First-principles data

the reaction Ru(cod)(CO)3* → Ru(cod)(CO)2* + CO* on Ru(0001) precovered with 10.1 H per nm², 1.59 nm² cell, cod: 1,5-cyclooctadiene | rev-vdW-DF2 (remark: this method missed its lab check on clean surfaces' barriers; a bond is so stretched that an adsorbate may be little more than its pieces; a ligand is bound by another atom than usual; the search may have missed a lower arrangement of the layer) | activation barrier relative to the adsorbed reactant 0.05 eV
attack of F⁻(aq) that cleaves the Ga–O linkage in Ga(OH)2(H2O)–OSi(OH)3 (a molecular model of gallium silicate), pathway with the entering group first bound to the metal, at 1 M etchant with 3 more explicit waters | PBE0-D3(BJ)/SMD//B3LYP-D4 (remark: this method missed its lab check; includes the metal's uptake of water; the metal may hold too few waters; forms with a further bridge, which can be much lower, were left out) | ΔG of the reactant complex vs. separated reactants (25 °C) -23.9 kJ mol⁻¹ | Gibbs free energy of the intermediate (bond intact, new non-water ligand on the metal) relative to the separated reactants at 25 °C -35.0 kJ mol⁻¹ | Gibbs free energy of TS2 (Ga–O bond cleavage with 2 H transfers) relative to the separated reactants at 25 °C 16.1 kJ mol⁻¹
S in-diffusion at Si/Ti-terminated TiSi(210), axes b < c < a, 1.0 S atoms/nm², from its most stable site on the surface to that up to 2.15 Å deep | RPBE on rescaled rev-vdW-DF2 geometries (remark: not checked against measurements; the saddle leads to a state with a displaced host atom) | overall electronic energy barrier (w/o ZPVE) 3.97 eV
otherwise H-covered AlN(0001), reaction In(CH3)3(g) + NH2* → NH(In(CH3)2)* + CH4(g) (exchange with a surface group; the two bonds swap partners) at a surface Al atom, H on three top atoms in four, a neighbouring Al bears H, 1.00 nm² cell | ωB97M-V//r2SCAN+rVV10 (remark: not checked against measurements; other bonds change too; the surface rearranged as it relaxed) | energy of the separated products relative to the separated reactants -2.14 eV | E_rxn with the gaseous product still adsorbed, relative to the separated reactants -2.34 eV | desorption energy of the gas-phase product 0.20 eV
amorphous Ga-Zn mixed oxide with a molar Ga-to-Zn ratio of 1:5, O atom (bonded to 3 Ga at 1.87 to 1.93 Å), undefected host, quenched structure no. 7 | LAK on r2SCAN geometries (remark: such values missed their lab check; a learned potential made the glass) | ¹⁷O quadrupole coupling constant (C_Q) 4.41 MHz
3C-GaP, Ru on the Ga site (RuGa), net charge -1, S = 1 spin state, roughly trigonal (C_3v) | PBEsol on HSE06 geometries (remark: the ground state is unsure) | total net spin on gallium atoms 0.38 electrons | total net spin on phosphorus atoms 0.74 electrons | total net spin on ruthenium atoms 0.88 electrons
hydroxylated α-cristobalite SiO2(101) (single silanols, 4.9 OH/nm²), band of the Si-O stretch of OH bonded to Si (one mode per cell) at the reacting site after the step O-MoCl4* + H2S → O-MoCl3(SH)* + HCl (earlier: MoCl5 binds at O-H and loses Cl as HCl), simulation cell of 1.6 nm² | PBEsol (remark: such values missed their lab check in r2SCAN+rVV10; the product may have lower forms) | vibrational frequency in the harmonic approximation 890 cm⁻¹
additional calcium atom in the amorphous Ga2O3 matrix, q = +2, cell-to-cell mean | r2SCAN (remark: a learned potential made the glass) | Ca Bader charge, transition-state configuration of migration 1.58 e | M_tot (migration transition state) 0.0 μ_B | minimum Ca–neighbour separation at the saddle point of the migration path 2.21 angstrom | strain energy of the glass at the transition state of migration 4.74 eV
uncovered (110) face of molybdenum, band of the antisymmetric deformation of CH3 bonded to Mo and Si (the higher in wavenumber of 2 such; 2 modes per cell) at the reacting site before the step Cl* + SiMe3* → SiMe3Cl (earlier: SiMe3Cl dissociates at its bond to Cl), simulation cell of 1.1 nm² | r2SCAN+rVV10 (remark: such values missed their lab check in r2SCAN+rVV10) | intensity-weighted ⟨ν̃_harm⟩ 1456 cm⁻¹ | harmonic wavenumber ν̃ of the deuterated analogue (D instead of H) 1055 cm⁻¹
bare α-Al2O3(0001), C atom (in C8H24N4Ta; bonded to 3 H and N; one of 8 alike) of reacted Ta(NMe2)5 (split into C8H24N4Ta (on Al and O) and C2H6N (on Al)), coverage 0.73 per nm² | r2SCAN ΔSCF on r2SCAN+rVV10 geometries (remark: not checked against measurements; other products may be lower) | core-level C 1s binding-energy shift relative to C bonded to 3 H and N in gaseous Ta(NMe2)5 0.24 eV
clean TiN(100), ordered monolayer of the sulfonic acid C6H6O3S (R-SO3H → RSO3* + ½ H2, R = phenyl), 4.48 molecules/nm², 2 per cell | optB88-vdW on rev-vdW-DF2 geometries (remark: this kind of calculation missed its lab check; such changes were mostly too negative; noisy by about 0.05 eV) | ΔWF upon coating 0.38 eV
O-site vacancy in 1:1 Sn:Zn amorphous oxide (cation atomic ratio), 10 sites averaged, 2 Sn and 1 Zn around the O site | HSE06 (remark: a learned potential made the glass; not checked against measurements; the RPA puts such levels lower in energy; some of its traps are shallow in r2SCAN, and may ionise in a larger cell) | thermodynamic transition level ε(+2/0) measured downwards from the CBM, after any downhill hop in each charge state -0.15 eV
ScBr3 on Al/Sc-terminated Al3Sc(111) with 8.6 preadsorbed CH3 per nm², A = 1.16 nm² | rev-vdW-DF2 (remark: this method missed its lab check on clean surfaces; the layer rearranges into a higher form than its reference, and a lower one may exist; it binds differently on the clean surface) | change in adsorption energy relative to the clean surface (positive = weaker binding) 1.69 eV
SiBCN (amorphous, 8 at% H, model formula Si28B24N54C8H10), reaction B-N + HBr → B-Br + H-N of one molecule with one B-N bond, single site chosen for a low-energy product: bond length 1.47 Å, B under attack bound to 3 N, departing N bound to 3 B with angles of 96° and 118° to that bond | rev-vdW-DF2 on r2SCAN+rVV10 geometries (remark: barely checked against measurements; the glass is a bond-switching model; this glass's gap and easiest reactions may be those of defects; probably about 0.2 eV too low, to judge by coupled cluster on molecules; the attacked bond doesn't fully break) | energy of the transition state with respect to the separated reactants (free molecule and glass) 1.24 eV | reaction barrier measured from the molecule's most stable state beside the bond 1.59 eV
uncoated wurtzite-phase ZnO (10-10), ordered monolayer of the phosphonic acid C6H7O3P (R-PO(OH)2 → RPO3H* + H*, R = phenyl, H* on a surface anion), 2.98 molecules/nm², 1 per cell | rev-vdW-DF2 (remark: this kind of calculation missed its lab check; such changes were mostly too negative) | work function shift relative to the uncoated surface, from the vacuum potential step in the absence of band bending -0.72 eV
grain boundary diffusion of Zn along the Σ3(112)[1-10] symmetric tilt boundary of fcc Rh | PBEsol (remark: the same calculation in r2SCAN missed its lab check; may depend on the cell's width) | barrier to zinc migration by an interstitial or interstitialcy mechanism along [11-1] 1.39 eV
monoclinic HfO2 (P2_1/c), Si on the Hf site paired with W on the Hf site (SiHf–WHf), most favourable atomic arrangement for each defect charge | HSE06 (remark: not checked against measurements) | charge-state +1 relaxation volume, Fermi level pinned to the valence band edge -5.6 Å³ | relaxation volume of the defect with charge +1, electron chemical potential at the CBM -5.5 Å³
C (Fd-3m), As_C at the (111) intrinsic stacking fault, net charge 0, dopant plus its carrier, as at high doping levels | r2SCAN (VASP) | ΔV_rel at a site remote from the fault plane 12.0 Å³
ZnGaInO4 (P2/m), O self-interstitial paired with the O self-interstitial (O(i)–O(i)), ordered cation arrangement, net magnetization 1 μB (q = +1), 0 μB (q = 0) | HISS (remark: one charge is never the lowest (negative U); the pair isn't bound at some charges; such values missed their lab check) | vertical optical emission energy, conduction band to defect, charge +1 before capture 0.85 eV | Franck-Condon photoionization energy for hole release from charge +1 3.20 eV
MgF2 (bulk) (P42/mnm), etch reaction MgF2(s) + CH3CN(g) → MgF2(CH3CN)(g) | HSE06-D3(BJ)//r2SCAN+rVV10 (remark: only r2SCAN+rVV10 has a lab check's verdict) | energy of the overall reaction per atom removed 3.17 eV
diamond-cubic Ge (Fd-3m), C at a substitutional site paired with C at a substitutional site (CGe–CGe), total magnetization (μB): 0 for q = 0, 1 for q = -1 | r2SCAN (remark: the pair isn't bound at some charges; one vibration describes it poorly; such barriers missed their lab check, and real ones can be far lower) | classical h⁺ capture barrier (CCD curve crossing, q_initial = -1) 0.17 eV
bare C54-TiSi2(001), S atom (bonded to 2 O, and to Si of the surface) of intact adsorbed SO2, coverage 0.64 per nm² | PBEsol ΔSCF on r2SCAN+rVV10 geometries (remark: its lab check passed, but had no case like this; the thin slab distorts; the surface is metastable, as it has a lower form; at best metastable, as a reacted form is lower) | S 2p3/2 core-level binding energy (CLBE, Fermi-level reference, aligned to one measured peak) 165.06 eV
rhombohedral AlLaO3, Si on the Al site paired with a vacant La site (SiAl–VLa), most favourable atomic arrangement for each defect charge | HSEsol (remark: rough, as the host's stress is far from linear; not checked against measurements) | charge-state -2 relaxation volume, Fermi level pinned to the valence band edge -6.5 Å³ | relaxation volume of the defect with charge -2, electron chemical potential at the CBM -2.9 Å³ | dE_f/dε_∥ ((001) biaxial strain, tension positive, charge state -2, E_F = E_VBM) 206 meV/% | strain sensitivity of the charged-state formation energy at the VBM, q = -2, uniaxial tensile stress along [100], signed per unit tensile strain 38 meV/%
amorphous Ga-Zn mixed oxide with a molar Ga-to-Zn ratio of 5:1, O atom (bonded to 2 Ga and 1 Zn at 1.84 to 2.08 Å), undefected host, quenched structure no. 8 | r2SCAN with semicore states (remark: such values missed their lab check; a learned potential made the glass) | ¹⁷O quadrupole coupling constant (C_Q) 5.34 MHz